DFT (r2SCAN) predicts that selenium substituting for sulfur (site 1 of 3) in wurtz-stannite Ag2CdSiS4 (1 out of 16) has a substitutional energy of 0.34 eV.
DFT (r2SCAN) predicts that orthorhombic Ag2SnTe3(1 0 0) (space group Cmc2_1) (13.5 Å thick film) has a specific surface energy of 0.16 J/m².